| formula | system | method | remark | E_HOMO − E_vac (atom side) [eV] | ε_LUMO relative to E_vac on the atom's side [eV] |
|---|---|---|---|---|---|
| Sb adatom on free-standing 1L 1H-MoSe₂ with one V_Mo point defect | adsorption site, 80-atom periodic sheet | r2SCAN+rVV10 | - | -4.97 | -4.45 |
| lone tantalum atom on a free-standing one-layer 1H-WSe₂ membrane with one missing Se atom in the top face | at its adsorption site for approach from above, sheet supercell of 80 atoms | r2SCAN+rVV10 | - | -4.07 | -3.54 |
| one Ti atom on suspended single-layer 1H-MoSe₂ with two adjacent Se2 double vacancies, each an empty column | adsorption site, 77-atom periodic sheet | HSE06+rVV10 on r2SCAN+rVV10 geometries | - | -5.41 | -4.65 |
| one Al atom on free-standing monolayer h-BN with a single B vacancy, at 2% biaxial tension | where it lands, in a periodic sheet of 71 atoms | r2SCAN+rVV10 | - | -6.03 | -0.97 |
| one Al atom on free-standing monolayer 1T-ZrS2 with one S vacancy in the upper face | where it lands from above, in a periodic sheet of 47 atoms | r2SCAN+rVV10 | the spin state depends on the k-mesh | -5.15 | -5.02 |
| one Sn atom on a perfect, vacancy-free 1H-WS₂ ML sheet (freestanding) | adsorption site, 81-atom periodic sheet | HSE06+rVV10 on r2SCAN+rVV10 geometries | - | -4.77 | -3.78 |
| one tungsten atom on an unsupported 1H-MoS₂ monolayer with two neighbouring sulfur vacancies on the upper side | at its adsorption site for approach from above, sheet supercell of 79 atoms | r2SCAN+rVV10 | - | -5.35 | -4.65 |
| single Ru adatom on free-standing pristine monolayer 1H-WSe₂ under 6% biaxial tensile strain | adsorption site, 81-atom periodic sheet | r2SCAN+rVV10 | - | -4.90 | -4.36 |